DFT results

When CrTiO$_4$ (Cmmm) is calculated with DFT (r2SCAN), the formation energy is -2.70 eV per atom. We ran DFT (LDA) on Hf$_2$FeRh$_2$Sn$_2$ (P$\bar{4}$m2) and found that its formation energy is -0.62 eV per atom. When Mg$_7$Zn$_2$Fe$_{21}$O$_{39}$N (Cm) is calculated with DFT (r2SCAN), the formation energy is -1.86 eV per atom. When Nb$_4$CrC$_4$ (I4/m) is calculated with DFT (PBEsol), the formation energy is -0.52 eV per atom.